Computed values

the reaction Ru(hfac)2(CO)2* → Ru(hfac)(CO)2* + hfac* on Ru(0001) precovered with 5.0 O per nm² (1.59 nm² cell, hfac: hexafluoroacetylacetonate) was studied in optB88-vdW//rev-vdW-DF2 (remark: the same calculation in rev-vdW-DF2 missed its lab check on clean surfaces' barriers; the barrier may be too high, as the path starts above the reactants' lowest state; DFT didn't follow the whole path), where its transition-state energy relative to the adsorbed reactant equals 1.16 eV. Within RPBE//rev-vdW-DF2, the reaction Si2H6* → 2 SiH3* on Ir(111) precovered with 3.1 acac per nm² (1.61 nm² cell, acac: acetylacetonate) (remark: it may split as it lands; the layer has a lower arrangement that the search missed; the layer rearranges into a higher form than its reference, and a lower one may exist; the search may have missed a lower arrangement of the layer; the path may rise further; only an estimate, as no saddle converged; the reactant is unbound in this method, so this means little) is found to have a transition-state energy relative to the adsorbed reactant of 1.56 eV. the reaction Rh(C2H4)2(Cp)* → Rh(C2H4)(Cp)* + C2H4* on Rh(100) was studied in optB88-vdW//rev-vdW-DF2 (remark: the same calculation in rev-vdW-DF2 missed its lab check; an adsorbate's ring lies on the surface, and has nearly left its metal; an earlier saddle may be higher), where its transition-state energy relative to the adsorbed reactant equals 0.03 eV. the reaction Ni(PF3)4* → Ni(PF3)3* + PF3* on the Ni/Si termination of NiSi(111) precovered by Cl at 5.2 per nm² (simulation cell of 1.54 nm² in the surface plane) was studied in r²SCAN+rVV10//rev-vdW-DF2 (remark: the same calculation in rev-vdW-DF2 missed its lab check on clean surfaces' barriers; the barrier may be too high, as the path starts above the reactants' lowest state; the layer rearranges into a higher form than its reference, and a lower one may exist; the search may have missed a lower arrangement of the layer), where its transition-state energy relative to the adsorbed reactant equals 1.91 eV and its transition-state energy referenced to the vapour-phase reactant equals 1.28 eV. the reaction SiH3CH3* → CH3* + SiH3* on Si-terminated CoSi2(111) precovered with 1.3 iPr-amd per nm² (1.49 nm² cell, iPr-amd: N,N'-diisopropylacetamidinate) was studied in RPBE//rev-vdW-DF2 (remark: the reactant is unbound in this method, so this means little), where its transition-state energy relative to the adsorbed reactant equals 2.83 eV. N2H4* → 2 NH2* on I-precovered Mo(110) (6.2 I/nm²) (simulation cell of 1.12 nm² in the surface plane) was studied in RPBE//rev-vdW-DF2 (remark: only an estimate, as no saddle converged), where its transition-state energy relative to the adsorbed reactant equals 0.77 eV, its reverse activation energy relative to the separately adsorbed products equals 3.13 eV and its transition-state energy relative to that on the clean surface, both referenced to the gas phase equals 1.42 eV. the reaction CNH* → NH* + C* on Al/Cu-terminated θ-CuAl2(101) was studied in rev-vdW-DF2 (remark: this method missed its lab check), where its transition-state energy relative to the adsorbed reactant equals 0.95 eV. CH3CH(CH3)CH3(ads) → CH3CH(CH2)CH3(ads) + H(ads) on RuAl(110) with mixed Al/Ru termination was studied in rev-vdW-DF2 (remark: this method missed its lab check), where its transition-state energy relative to the adsorbed reactant equals 0.67 eV and its transition-state energy referenced to the vapour-phase reactant equals 0.09 eV.